With PBEsol ΔSCF on r²SCAN+rVV10 geometries, we obtain for a surface Ga atom (bonded to 3 O, and to O of the adsorbate; 1.2 Å below the adsorbate-free surface's top heavy atom) beside intact adsorbed AlMe2(OiPr) on amorphous InGaZnO4 with 6.9 OH per nm² (coverage 0.86 per nm²) (remark: its lab check passed, but had no case like this; one small patch, and a learned potential made the glass; the surface is metastable, as it has a lower form; its calibration, in a metal, may not carry over; a bond of the surface opens) a core-level Ga 2p3/2 binding energy (from the vacuum level of the adsorbate-free surface, calibrated to one measured line) of 1122.09 eV.
Calculations on a surface Ga atom (bonded to F and 3 N; 1.6 Å below the surface's top heavy atom; one of 6 alike) of GaN(10-10), with one F on each top Ga and one H on each top N with r²SCAN ΔSCF on r²SCAN+rVV10 geometries (remark: its lab check passed, but had no case like this; its calibration, in a metal, may not carry over) yield a core-level Ga 2p3/2 binding energy (from the vacuum level, calibrated to one measured line) of 1123.90 eV.
With HSE06 ΔSCF on r²SCAN+rVV10 geometries, we obtain for a surface Ga atom (bonded to 3 O, and to N of the adsorbate; 0.1 Å above the adsorbate-free surface's top heavy atom) beside the adsorbed product of the step SiMe3(NMe2) → SiMe3* + NMe2* on pristine (010) facet of β-phase Ga$_{2}$O$_{3}$ (coverage 0.73 per nm²) (remark: its lab check passed, but had no case like this; the surface is metastable, as it has a lower form; its calibration, in a metal, may not carry over; the product may have lower forms) a core-level Ga 2p3/2 binding energy (from the vacuum level of the adsorbate-free surface, calibrated to one measured line) of 1123.80 eV.